Compound  Symmetry  System  Functional  Result
PtRu₅CoTa₅  Imm2, #44  -  DFT-r2SCAN  first-shell Ru bond distance (max.) 3.093 Å
Ir₂RuWO₈  Cmm2, #35  +2% [100] uniaxial strain  DFT-r2SCAN  first-shell Ru bond distance (max.) 2.042 Å
NiCoRu₆Mo₄  Cm, #8  +0.75% [001] uniaxial strain  DFT-r2SCAN  first-shell Ru bond distance (max.) 2.744 Å; average lateral strain -0.237 %
Ru4Cu  Immm  -  DFT-r2SCAN  first-shell Ru bond distance (max.) 2.723 Å
RuSrO₃  Imma, #74  ε_biax = +2% in the (010) plane  DFT-r2SCAN  first-shell Ru bond distance (max.) 2.030 Å; strain component in the direction normal to (010) -1.156 %
Ru₂CuAg₃  Amm2, #38  -  DFT-r2SCAN  first-shell Ru bond distance (max.) 2.963 Å
Ru₅Mo  Cmmm, #65  at a pressure of 6 GPa  DFT-r2SCAN  first-shell Ru bond distance (max.) 2.708 Å; change in cell volume -1.772 %
Ru₃ZrN₄  Cmmm, #65  at a pressure of 6 GPa  DFT-r2SCAN  first-shell Ru bond distance (max.) 2.176 Å; change in cell volume -1.858 %